DFT results

Calculations on Pd in solid solution in MoN (molybdenum mononitride) (Pnma) (chemical-potential range limited by precipitation of the pure elements or by vacancies forming spontaneously, without other compounds as competing phases) with PBEsol on r²SCAN geometries (remark: the same calculation in r2SCAN missed its lab check; the perfect host can distort, which makes this less sure; this route is in doubt) yield an activation energy for Mo-vacancy-mediated diffusion at equilibrium under Mo-rich conditions, referenced to the most stable site of 3.78 eV and an equilibrium activation energy for diffusion by the Mo vacancy mechanism, relative to its most stable site (N-rich limit) of 2.71 eV.
With PBEsol on r²SCAN geometries, we obtain for dissolved In in Mo3Al (Pm-3n) (rich limits set by the pure elements or spontaneous vacancies, ignoring other compounds) (remark: the same calculation in r2SCAN missed its lab check; this route is in doubt) an activation energy for Mo-vacancy-mediated diffusion at equilibrium under Mo-rich conditions, referenced to the most stable site of 7.51 eV and an equilibrium activation energy for diffusion by the Mo vacancy mechanism, relative to its most stable site (Al-rich limit) of 5.92 eV.